Computed values

According to r²SCAN, an In atom (bonded to 5 O; 3.93 Å from the defect) at an O vacancy holding two H (charge +2; as one H on metal and a hydroxyl; the missing O was bonded to 1 In, 1 Ga and 2 Zn; nearest metals Ga at 1.8 Å, Zn at 2.1 Å, In at 2.5 Å, Zn at 2.9 Å and Zn at 3.5 Å) in amorphous In-Ga-Zn-O (In:Ga:Zn = 4:2:3) (remark: such values missed their lab check, which had only other elements; a learned potential made the glass) has a C_Q(¹¹⁵In) of 235 MHz and a quadrupolar asymmetry of 0.81.
According to optB88-vdW//rev-vdW-DF2, the dissociation of adsorbed Rh(CH2CHCHCH2) into adsorbed Rh(CH2CHCCH2) and H on Rh(111) (remark: the same calculation in rev-vdW-DF2 missed its lab check) has an activation barrier relative to the adsorbed reactant of 0.69 eV.
According to HSE06, a single hydrogen atom adsorbed on a suspended GaS monolayer (remark: the same atoms are lower as another defect; such values missed their lab check) has a (+/-) thermodynamic transition level above the valence band edge of 2.10 eV, a (+/-) thermodynamic transition level below the conduction band edge of 1.14 eV and an ε(+1/-1) vs. vacuum of -4.68 eV.
At the HISS level, interstitial O2 in a-In2O3 (at a site beside a void where it rests at charge 0 as a triplet O2 molecule, with O bonded to In at 2.62 Å, In at 2.64 Å, and O bonded to no metal, Fermi level at the conduction band minimum, against O2 gas) (remark: a learned potential made the glass; not checked against measurements, and a related check on crystals missed; without dispersion; one site in one model) shows a formation energy in charge state 0 of 1.39 eV, a formation energy in charge state -1 of 0.47 eV and a formation energy in charge state -2 of 0.35 eV.
According to HSE06, wurtzite Ga0.75Sc0.25N doped with 12.5% La on the cation sites (relaxed lattice parameters and positions (zero stress), one Ga30Sc12La6N48 SQS, no configurational averaging) (remark: this method missed its lab check) has a computed bandgap energy (counting any defect levels) of 2.91 eV.
According to LC-ωPBE-D3(BJ)/SMD//B3LYP-D4, the aqueous cleavage of the In-O bond of In(OH)2(H2O)-OIn(OH)2(H2O) (a cluster model of In2O3) by HCl (3 further explicit waters, etchant at 1 mol/L, its parts already together, a path on which the metal first binds the new group) (remark: this method missed its lab check; the change with temperature is unreliable; the metal has fewer neighbors than in many solids, so may react far more easily than its film; the metal may hold too few waters; ωB97M-V's barriers on metals are below measured ones; forms with a further bridge, which can be much lower, were left out) has a common logarithm of the transition-state theory (TST) rate per bond per second with 1 molar pre-associated etchant at 80 °C of 8.2.
According to r2SCAN-D4//ωB97X-D3(BJ), the reactant complex of the gas-phase protolysis ScCp3 + HCOOH → Sc(HCOO)Cp2 + CpH (spin-zero state) (remark: not checked against measurements) has an enthalpy relative to the separated reactants at 298 K of -66.7 kJ/mol.
According to rev-vdW-DF2, Si-terminated CoSi2(111) with one Si atom in the surface plane replaced by Sc (remark: this method missed its lab check on pure metals; the thin clean slab is slightly more stable with its upper planes slid) has an energy to replace one silicon atom with scandium using the elemental solids as reservoirs of -0.47 eV and a segregation energy relative to the equivalent site 6.1 Å below the surface (negative if this site is favored) of -0.74 eV.
At the r²SCAN level, Ru at the coincidence interface of Cu(111) with N-terminated WC-type TaN(0001) (substituting on the most open Cu site, one solute atom per 0.66 nm², matched at 4:3 surface cells, rotated by 30°, TaN strained by -0.6% and -0.6%) (remark: not checked against measurements; an idealized interface, with no sites tried inside the TaN) shows a solute segregation energy, referenced to a substitutional site in bulk Cu (negative values favour segregation) of 0.05 eV.
At the r2SCAN+rVV10 level, anatase TiO2 (001), hydroxylated with 4.7 terminal OH per nm², at a HF coverage of 0.8 per nm² (in-plane supercell area: 1.28 nm2) (remark: a rebuilt layer, which a real surface needn't reach) shows a mean net atomic charge (Bader) before modification, surface O that gains 1 added H neighbors of -1.17 e and a q_O from Bader analysis, averaged over surface O with 1 bonded added H, after modification of -1.19 e.
According to RPBE, F* on clean Cu(100) (coverage of 0.99 × 10¹⁴ cm⁻²) (remark: the same calculation in r2SCAN+rVV10 missed its lab check) has an adsorption energy, defined as E(adsorbate/surface) − E(surface) − E(free adsorbate) of -3.81 eV and an E(adsorbate/surface) − E(surface) − ½E(F2) of -2.82 eV.
According to HSE06 ΔSCF on r2SCAN geometries, an O atom (neighbours Ga at 1.84 Å (which has 4 O), Zn at 2.00 Å (4 O), Zn at 2.03 Å (4 O), Zn at 2.04 Å (5 O)) in amorphous In-Ga-Zn-O (In:Ga:Zn = 1:3:6) (defect-free, melt-quenched sample 1) (remark: not checked against measurements; a learned potential made the glass) has a ΔBE(O 1s) relative to the O mean in the defect-free film of 0.08 eV.
According to rev-vdW-DF2, an adlayer of OH on the Al-terminated (110) surface of Al3Ti (periodic surface cell of 1.4 square nanometres) (remark: lies above a mixture of thinner and denser layers in rev-vdW-DF2) has a Φ at 2.1 adsorbates per nm² of 3.82 eV, a Bader net charge per adsorbed species (mean) at 2.1/nm² of -0.96 e, a Φ at 4.3 adsorbates per nm² of 3.60 eV and a Bader net charge per adsorbed species (mean) at 4.3/nm² of -0.96 e.
According to PBEsol, anatase-phase TiO2 in which 1 Ga and 1 V replace Ti atoms in a cell of 8 formula units (most stable of the configurations tested, unstressed P-42m structure, axes as in ideal anatase with a ≤ b) (remark: not checked against measurements) has a unit-cell dimension a of 3.744 Å, a cell length b of 3.744 Å, a c-axis lattice constant of 9.628 Å and a volume per formula unit of 33.74 Å3.
At the LAK on r2SCAN geometries level, an In atom (bonded to 6 O; 3.92 Å from the defect) at an O vacancy (charge +2; the missing O was bonded to 1 In and 3 Zn; nearest metals Zn at 2.0 Å, Zn at 2.3 Å, In at 2.6 Å, Zn at 2.7 Å and Zn at 3.3 Å) in amorphous In-Zn-O with In:Zn = 1:3 (remark: such values missed their lab check, which had only other elements; a learned potential made the glass) shows a C_Q(¹¹⁵In) of -123 MHz.
According to r2SCAN+rVV10, a freestanding (-111)-oriented monoclinic HfO2 (P21/c) thin film with a thickness of 6 cation layers (1 Hf of the outermost cation layer replaced by Be, with 1 O vacancy, per 44 Å² cell, no adsorbates) (remark: not checked against measurements) has a solution energy (taking up wurtzite BeO and giving off monoclinic HfO2) of 1.119 eV per Be and a ΔE_vac(doped) − ΔE_vac(undoped) with ΔE_vac taken as dopant-side face minus far face of 0.32 eV.
At the HSE06 on r2SCAN+rVV10 geometries level, a van der Waals stack of 5 MoS2 sheets in the order AbA, CaC, AcA, CbC, BcB (stacking order: bottom → top, anions: uppercase) (remark: not checked against measurements) shows a computed bandgap energy of 1.52 eV.
At the scalar-relativistic r2SCAN level, a free pair of neutral rubidium and molybdenum atoms (spin treatment: unrestricted, state: lowest found) (remark: the basis may hold a barely bound electron too tightly) shows a ⟨S²⟩ at 0.35 Å of 0.75.
At the LDA level, the SnS-type SnSe monolayer (relaxed from an initially polar configuration at a biaxial strain of +4%) (remark: not checked against measurements) shows an E_v vs. top-surface vacuum level of -4.854 eV and a conduction-band minimum (CBM) measured from the upper-surface vacuum level of -3.894 eV.
At the ωB97M-V//ωB97X-D3(BJ) level, the gas-phase dissociation CF3CF=CH2⁺ → CF3CFCH + H⁺ (parent molecule: 2,3,3,3-tetrafluoropropene) (remark: not checked against measurements) shows a fragmentation energy at 0 K of 7.76 eV.
According to harmonic transition-state theory on optB88-vdW//rev-vdW-DF2, the reaction SiOCH3* → CH3O* + Si* on Si-terminated HfSi(210) (axes b < c < a) (remark: the same calculation in rev-vdW-DF2 missed its lab check on barriers) has a log10(k_1/s⁻¹), forward step, T = 200 °C of 9.0, a log10(k_1/s⁻¹), forward step, T = 300 °C of 9.8, a log10(k_1/s⁻¹), forward step, T = 400 °C of 10.3 and a log10 of the site-normalized backward rate constant in s⁻¹ at unit coverages, 300 °C of 6.7.
At the HSE06 level, a scandium interstitial defect in elemental silicon (charge +1, spin 1, about C3v symmetry, nucleus: Si with 4 Si at 2.32 to 2.35 Å, 4.83 Å from the atom with the most spin, mean of 3 alike) (remark: the ground state is unsure) shows a net unpaired spin inside the atomic Voronoi polyhedron of 0.004 electrons, a l = 0 projected spin population in the atom's PAW sphere of 0.002 electrons, a p-orbital spin population in the atom's PAW sphere of -0.003 electrons and a d-orbital spin population in the atom's PAW sphere of 0.001 electrons.
At the r2SCAN+rVV10 on r2SCAN geometries level, interstitial In in amorphous Ta2O5 (energetically preferred site of each cell, arithmetic mean over cells) (remark: not checked against measurements; a learned potential made the glass) shows a (3+/+) thermodynamic transition level above the valence band edge of 2.37 eV.
According to ωB97X-D3(BJ), gaseous ZrCl3(O2CH)⁻ (doublet, anion of: trichloro(formato)zirconium) has a minimum center–ligand bond length r(Zr–Cl) of 2.422 Å, a max. central atom-ligand distance d(Zr-Cl) of 2.456 Å, a minimum center–ligand bond length r(Zr–O) of 2.275 Å, a max. central atom-ligand distance d(Zr-O) of 2.283 Å, a smallest Cl–Zr–Cl valence angle of 106 ° and a largest ∠Cl–Zr–Cl of 114 °.
At the ωB97M-V/SMD//B3LYP-D4 level, Si(NH2)2(OH)–NHSiH3 in an aqueous environment (reactant state, dash marks the bond to be attacked) shows a Si-N WBO (bond to leaving group) of 0.75, an IAO charge on the central Si atom of 1.80 e, a net atomic charge of the leaving N from IAO population analysis of -1.21 e, an ε_HOMO of -9.376 eV and a LUMO eigenvalue (state may have diffuse character) of 0.776 eV.
At the transition-state theory on r2SCAN+rVV10 level, the reaction SnH4(g) + H* → SnH3* + H2(g) (exchange with a surface group; the two bonds swap partners) at a surface Ge atom on H-covered Ge(111) (1.25 nm² cell) (remark: not checked against measurements) shows a log rate (base 10, s⁻¹ per free site) with the gas at 1 Torr as the initial state, at 300 °C of -9.7, a log rate (base 10, s⁻¹ per free site) with the gas at 1 Torr as the initial state, at 400 °C of -7.7 and a log rate (base 10, s⁻¹ per free site) with the gas at 1 Torr as the initial state, at 500 °C of -6.2.
According to RPBE//rev-vdW-DF2, the reaction Al(N(CH3)2)(Me-amd)* → Al(Me-amd)* + N(CH3)2* on Al/Sc-terminated Al3Sc(111) (Me-amd: N,N'-dimethylacetamidinate) (remark: this method puts whole depositions too far uphill) has a reaction energy at infinite separation of the adsorbed species of 0.64 eV.
At the r²SCAN level, the 12 non-hydroxyl O atoms (those within 4 Å of the defect) at interstitial H (charge -1; as a hydroxyl; nearest metals Zn at 2.2 Å, Zn at 2.3 Å, Ga at 2.4 Å, In at 2.7 Å and In at 3.0 Å) in amorphous InGaZnO4 (remark: not checked against measurements; a learned potential made the glass; it may ionize in a larger cell; metals trap two of the electrons, and in HSE06 such forms are almost never as stable as charge +1; includes a lasting rearrangement of the glass; without the cell's charged background, about 0.2 eV higher per unit of positive charge) shows an average O 1s XPS binding-energy shift (initial-state approximation, referenced to the same atoms without the defect) of -0.02 eV.
At the LAK on r2SCAN geometries level, an In atom (bonded to 6 O at 2.10 to 2.43 Å) (the higher in coupling of 2 such) in amorphous In-Ga-O with In:Ga = 2:1 (defect-free, melt-quenched sample 1) (remark: such values missed their lab check, which had only other elements; a learned potential made the glass) shows a C_Q(¹¹⁵In) of -168 MHz.
At the PBE0-D3(BJ) level, the gas-phase reaction Sn(OEt)2 → Sn(OH)(OEt) + C2H4 (remark: not checked against measurements) shows a reaction enthalpy change, ΔH_rxn (298 K) of 66.2 kJ/mol and a molar reaction entropy Δ_rS_m at 298 K and 1 bar of 160 J/(mol K).
At the harmonic transition-state theory on r2SCAN+rVV10//rev-vdW-DF2 level, the dissociation of adsorbed CHCHCHCHCHO into adsorbed CHCCHCHCHO and H on Mo(110) (remark: the same calculation in rev-vdW-DF2 missed its lab check on barriers) shows a log10(k_1/s⁻¹), forward step, T = 200 °C of 10.8, a log10(k_1/s⁻¹), forward step, T = 300 °C of 11.3, a log10(k_1/s⁻¹), forward step, T = 400 °C of 11.7 and a log10 of the site-normalized backward rate constant in s⁻¹ at unit coverages, 300 °C of 3.3.
According to CCSD(T)//ωB97X-D3(BJ), the gas-phase dissociative ionization e⁻ + GaMe2(iPr) → GaMe2 + iPr⁺ + 2 e⁻ (remark: not checked against measurements) has a reaction threshold energy from thermochemistry at 0 K of 10.33 eV.